Q: What does HSE give for Cu2InGaO4 (copper indium gallium oxide) in P-3m1?
A: The theoretical E_g^dir is 3.02 eV.

Task: estimate the the study of a defect (r2SCAN, against HSE06's band edges) result for oxygen-site nitrogen in PbAl2O4 (lead aluminum oxide) in Ama2.
Answer: defect formation energy at mid-gap under the most favorable growth conditions 3.21 eV

Q: What does r²SCAN give for BaSnO2 (barium tin oxide) in C2/c?
A: The atomic volume is 19.2 Å³ per atom.

Task: estimate the r²SCAN result for Na2W2O7 in P21/c.
Answer: ΔE_f -2.30 eV/atom
When Na2W2O7 (Cmce) is measured, the formation enthalpy is -574.8 kcal/mol (298 K).

Task: estimate the r²SCAN result for the (111) surface of Hf6N (hafnium nitride) in Pmma.
Answer: work function φ 3.85 eV

Task: estimate the r²SCAN result for the (10-12) surface of intermetallic CrFe2 in P-3m1.
Answer: E_surf 2.40 J m-2

Q: What does GGA-PBEsol give for Zr24IrO47 (zirconium iridium oxide) in P1?
A: The atomic volume is 11.7 Å³ per atom.

Q: What does the study of adsorption in BEEF-vdW (on RPBE's structures) give for the (0001) surface of Zr3Sn2C2 (zirconium tin carbide) in R-3m (slab: large)?
A: The BEEF-vdW uncertainty in the adsorption energy of CO is 0.16 eV.

Q: What does HSEsol give for ordered In0.5Al0.5Cl2 in Pnma?
A: The theoretical band gap is 4.75 eV.

Q: What does the study of adsorption in the RPA (on RPBE's orbitals and structures) give for the (10-1) surface of Sc2ZrMoN4 (scandium zirconium molybdenum nitride) in P-1?
A: The RPA energy of atop CO relative to its most stable non-atop site is -0.65 eV.

Q: What does r²SCAN give for CsZr3CoP2S2 in R-3m?
A: The atomic volume is 20.1 Å³ per atom.

Task: estimate the HSE06 (on a learned potential's structures, which DFT didn't relax again where its forces were small, with any size correction from that potential's own relaxations, and in HSE06's lattice) result for ZnAl2O4 spinel in Fd-3m (ion: Li, by: interstitial, directions: 1).
Answer: HSE06 diffusion barrier for interstitial lithium along the most favourable path 0.71 eV

Task: estimate the r2SCAN+U result for the (211) surface of CaCu2O4 in I41/a.
Answer: valence band maximum below the vacuum level 5.74 eV

Q: What does r2SCAN+rVV10 give for the (100) surface of sulvanite-type Cu3VTe4 in P-43m (against: TiO2)?
A: The ionization potential (semilocal DFT) is 4.40 eV and the semilocal EA is 3.67 eV.

Q: What does GGA-PBEsol give for Ti3BO in Pmn21?
A: The atomic volume is 11.4 Å³ per atom.

Task: estimate the the study of adsorption in HSE06+D4 (starting from r2SCAN's structures) result for the (001) surface of intermetallic Ni3Sn8 in P4/mmm.
Answer: E_ads(H) from HSE06+D4 0.39 eV